First-principles data

KInSe(001) slab (space group Cmcm), film thickness 13.0 Å | optB88-vdW | electron affinity (EA): 3.06 eV
In4GaNAs4(100) slab (space group I-4), film thickness 13.6 Å | DFT (PBEsol) | electron affinity (EA): 4.33 eV
NaGdSe2(11-20) slab (space group R-3m), film thickness 6.2 Å | HSEsol | electron affinity (EA): 2.94 eV
SrCaMgAsSb(100) slab (space group Cmc21), film thickness 4.5 Å | r2SCAN meta-GGA | electron affinity (EA): 2.80 eV
SrNiTeO6(11-20) slab (space group P312), film thickness 5.0 Å | DFT (PBEsol) | electron affinity (EA): 6.28 eV
2H-barium nickelate(11-20) slab (space group P63/mmc), film thickness 5.6 Å | vdW-DF2 | electron affinity (EA): 3.73 eV
HfTiS4, freestanding sheet | DFT (PBEsol) | electron affinity (EA): 5.67 eV
BaYCuSe3(010) slab (space group P21/m), film thickness 8.2 Å | vdW-DF-C09 | electron affinity (EA): 2.78 eV
ScInZnSe3(110) slab (space group Cmcm), film thickness 3.7 Å | DFT (PBEsol) | electron affinity (EA): 3.76 eV
Be3ZnO4(100) slab (space group I-42m), film thickness 4.0 Å | DFT (PBEsol) | electron affinity (EA): 6.57 eV
cesium magnesium iodide (CsMgI3) (space group P63/mmc), (10-10) surface plane, film thickness 7.0 Å | sX-LDA | electron affinity (EA): 1.92 eV
SbAsTe3 (space group Pnma), freestanding sheet, N = 3 layers | r²SCAN+D3(BJ)-ATM | electron affinity (EA): 4.17 eV
LiSnBr3, v_Sn^{0} in a sheet, 20-atom supercell | DFT-LDA (remark: doubtful) | electron affinity (EA): 5.49 eV
La2Ag2SiSn (space group P3m1), (11-20) surface, 4.6 Å film | r2SCAN meta-GGA | electron affinity (EA): 2.98 eV
Ba4P2O(110) slab (space group Cmce), film thickness 13.0 Å | vdW-DF-C09 | electron affinity (EA): 0.40 eV
CuAsTe3(110) slab (space group Cmc21), film thickness 12.4 Å | optPBE-vdW | electron affinity (EA): 4.40 eV
barium hafnium sulfide (BaHfS3) (space group Pnma), (001) surface plane, film thickness 13.8 Å | HSE06 hybrid DFT | electron affinity (EA): 4.38 eV
In2SeS (space group Pmn21), (110) surface, 3.8 Å film | r2SCAN meta-GGA | electron affinity (EA): 4.39 eV
CaPtH4(100) slab (space group Immm), film thickness 5.8 Å | DFT-LDA | electron affinity (EA): 3.96 eV
antifluorite lithium sulfide(110) slab (space group Fm-3m), film thickness 8.0 Å | HSE06@PBE | electron affinity (EA): 1.57 eV
CuCd2GaS4(010) slab (space group Cm), film thickness 3.9 Å | HSE03 | electron affinity (EA): 3.45 eV
Cd4MnS4Se(100) slab (space group I-4), film thickness 4.6 Å | HSE06 hybrid DFT | electron affinity (EA): 4.37 eV
SrScSb(100) slab (space group P4/nmm), film thickness 4.5 Å | DFT (PBEsol) | electron affinity (EA): 2.90 eV
GaAl2P3(010) slab (space group Cmc21), film thickness 10.0 Å | HSE06 hybrid DFT | electron affinity (EA): 3.50 eV
ScSeS (space group P-1), (100) surface, 11.2 Å film | r2SCAN meta-GGA (remark: doubtful: the k-mesh, or the interpolation on it, may be too coarse) | electron affinity (EA): 4.17 eV
ScBi2S4Cl(010) slab (space group C2/m), film thickness 9.8 Å | HISS | electron affinity (EA): 4.57 eV
Bi2SbGaTe6, sheet | optPBE-vdW | electron affinity (EA): 5.09 eV
SnGeO3 (space group P21/c), freestanding sheet, 1-layer slab | vdW-DF3-opt2 | electron affinity (EA): 3.78 eV
HfZr2TiS8, freestanding sheet | HSE06 hybrid DFT | electron affinity (EA): 5.31 eV
MgZn3Se3Te(11-20) slab (space group R3m), film thickness 10.3 Å | DFT-LDA | electron affinity (EA): 3.99 eV
TiSnPt2Se8 (space group Cm), freestanding sheet, 1-layer slab | r²SCAN+D3(BJ) | electron affinity (EA): 4.87 eV
Ge4SSe2Te (space group Pm), freestanding sheet, N = 2 layers | DFT-LDA (remark: doubtful) | electron affinity (EA): 3.79 eV